r2SCAN gives the (10-10) Ba2Sr3InAl5 surface [P-6m2] (a half layer of Ba termination above 2 Al) a work function of 2.32 eV.
r²SCAN+rVV10 with HSE06 band edges gives a vacant S site in Sb2S3 [C2/m] (site 4i at 0.43 0 0.15, in the growth that favours it most) (remark: further charges may be stable) a formation energy (charge +2, Fermi level at VBM) of -1.07 eV, a formation energy (charge +1, Fermi level at VBM) of 0.09 eV, a formation energy (charge 0, Fermi level at VBM) of 1.25 eV, a formation energy (charge -1, Fermi level at VBM) of 2.60 eV and a formation energy (charge -2, Fermi level at VBM) of 3.70 eV.
r²SCAN+rVV10 gives NaOH [Cmcm] an interlayer spacing in the crystal of 5.42 Å and a shortest interatomic distance between layers of 1.90 Å.
r²SCAN with HSE06 band edges predicts that a H interstitial in Suzuki phase Na6CdCl8 has a (0/+) thermodynamic transition level above the valence band edge of 3.29 eV and a (0/+) thermodynamic transition level below the conduction band edge of 2.31 eV.
r2SCAN predicts that the (3-2-12) Sr6YGa(BO3)6 surface [R-3] (O termination above O and 2 O, from the bulk band edges) has an ionization energy of 6.45 eV.
r2SCAN gives TiSn3O8 [Immm] a Ti–O nearest-neighbor distance of 1.97 Å and a Sn–O nearest-neighbor distance of 2.02 Å.
r²SCAN+rVV10 with HSE06 band edges predicts that O on the Cl site in C8H20Cl4N2Pb [P21/c] (site 4e at 0.23 0.07 0.15, in equilibrium with the phases into which the crystal would decompose) (remark: further charges may be stable; By its imaginary polar vibration the perfect crystal would distort at 0 K, and these numbers are for the undistorted form) has a ΔHf (EF = E_VBM + Eg/2) of 1.00 eV.
HSE06 predicts that the Ga-N pair (Ga_Si–N_O) in α-quartz SiO2 [P3221] has a total magnetisation (charge state +1) of 1 Bohr magnetons, a total magnetisation (charge state 0) of 2 Bohr magnetons, a total magnetisation (charge state -1) of 1 Bohr magnetons and a total magnetisation (charge state -2) of 0 Bohr magnetons.